Calculated properties

compound, symmetry, system, theory, remark, result, measured
ordered Mg0.25Cd0.25Zn0.5S, "P3m1, No. 156", -, r²SCAN, -, hole mass (harmonic mean over directions) 0.592 m_e, -
monoclinic GaAlO3, -, -, vdW-DF2, -, hole mass (harmonic mean over directions) 4.180 m_e, -
Al3V2As3, R32, spins ferromagnetic, RPBE, -, density of states within about 0.2 eV of the Fermi level 0.568 states/eV per atom; spin polarisation near the Fermi level -21.32 %; largest spin moment on one atom 1.727 μB, -
4H-Si, "P63/mmc, No. 194", +2% biaxial strain in the (11-20) plane, PBEsol, doubtful: the gap is so narrow that the bands may be inverted, mean electron effective mass 0.31 m_e, unstrained Si (phase not stated): electron mass = 0.19 m_e (lowest value of the anisotropic mass)
Al1 Ga2 N3, "Imm2, No. 44", -, PBEsol, without LO-TO splitting, highest zone-center phonon frequency 698 cm-1, -
ordered GeSe0.5Te0.5, "R-3m, No. 166", -, PBE, -, calculated smallest direct gap 0.302 eV, -
MnP-type PtGe, -, -, LDA, -, density of states within about 0.2 eV of the Fermi level 0.243 states/eV per atom, -
Bi2 O5 Pb2, "P21/c, No. 14", -, HSE06@PBE, -, calculated smallest direct gap 3.148 eV, -
ordered ZnS0.5Se0.5, "P3m1, No. 156", -1% biaxial strain in the (0001) plane, LDA, -, "energy relative to the unstrained cell 1.863 meV/atom; mean in-plane stress, positive in tension -1.478 GPa", -
Hf1 N3 Ti2, "Immm, No. 71", -1.2% uniaxial strain along [100], PET-OMat-S (machine-learned potential), -, volume 10.3 Å³/atom, -
Mo1 N2 V1, "P63/mmc, No. 194", -, LDA, -, density 8.076 g/cm³; mean distance to the nearest neighbour 2.081 Å; lattice constant a 2.780 Å; lattice constant c 10.75 Å; mean distance from the V site to its 6 nearest neighbours 2.069 Å, -
In2B3NAs4, R3m, -, r2SCAN+rVV10, -, density of states within about 0.2 eV of the Fermi level 0.183 states/eV per atom, -
Au1 Pt1, "P4/mmm, No. 123", -, EAM (force field), -, volume 17.0 Å³/atom, -
15R-SiC, -, -, LDA, -, density of states within about 0.2 eV of the Fermi level 0.126 states/eV per atom, -
Hf1 O4 Sn1, "P-3m1, No. 164", -, PBE, -, calculated band gap 2.14 eV, -
Al1 B3 N4, "Pm, No. 6", +5.4% shear strain between [100] and [010], PBEsol, -, hole mass (harmonic mean over directions) 0.949 m_e; energy relative to the unstrained cell 14.20 meV/atom; shear stress 11.10 GPa, -
N1 Ta1 V1, "P4/nmm, No. 129", -, PBEsol, -, volume 11.4 Å³/atom, -
TaCo2, Fd-3m, -, LDA, -, density of states within about 0.2 eV of the Fermi level 1.489 states/eV per atom, -
TiTaCo6, P4/mmm, -, MACE-MPA-0 (machine-learned potential), -, formation energy -0.25 eV/atom, -
Bi3 Ge1 S7 Sb1, "P3m1, No. 156", -, r2SCAN+rVV10, -, formation energy -0.40 eV/atom, -
Al1 Bi1 Lu2 O6, "I4/m, No. 87", -, PBEsol, doubtful, hole mass (harmonic mean over directions) 2.700 m_e, -
Ge3 Pd5 Ru1, "Amm2, No. 38", -, PET-OMat-S (machine-learned potential), -, lowest optical phonon at the zone centre (negative if imaginary) 33.79 cm⁻¹, -
Re1 Se2 Te2 W1, "P3m1, No. 156", -, PBE, -, density of states within about 0.2 eV of the Fermi level 0.486 states/eV per atom; spin polarisation near the Fermi level 53.53 %; largest spin moment on one atom 0.767 μB, -
ordered AlTa0.5Nb0.5O4, "Cm, No. 8", +1% uniaxial strain along [100], PBEsol, -, longest distance from O to its first shell of neighbours 2.000 Å; mean transverse strain -0.332 %, -
Ca1 Ni4 Sb12, "Im-3, No. 204", -, PBE, -, net magnetic moment 0.00 μB/atom, -
GeSn7, P-43m, -1.6% uniaxial strain along [110], optB88-vdW, -, "density of states within about 0.2 eV of the Fermi level 0.102 states/eV per atom; energy relative to the unstrained cell 1.543 meV/atom; uniaxial stress, positive in tension -0.881 GPa", -
O8 Ti3 V1, "Cm, No. 8", -1% biaxial strain in the (001) plane, PBE, -, longest distance from V to its first shell of neighbours 1.665 Å; strain normal to the (001) plane 0.950 %, -
ordered Sn0.5Ge0.5S, "Pmn21, No. 31", +3.6% shear strain between [001] and [100], LDA, doubtful, mean electron effective mass 0.30 m_e, -
CdMnO3, I4/mcm, -, r²SCAN, -, net magnetic moment 0.00 μB/atom, -
Ag10 Cu2 Sb1 Sn3, "Pm, No. 6", +0.8% uniaxial strain along [010], PBEsol, -, volume 17.6 Å³/atom, -
As1 In6 P5, "C222, No. 21", -, PET-MAD-S 1.6 (machine-learned potential), -, bulk modulus 63 GPa, -
Fe1 Mn1, "Pm-3m, No. 221", at 10 GPa, PBEsol, -, lattice constant a 2.740 Å; density 8.944 g/cm³; mean distance to the nearest neighbour 2.373 Å; mean distance from the Fe site to its 8 nearest neighbours 2.373 Å, -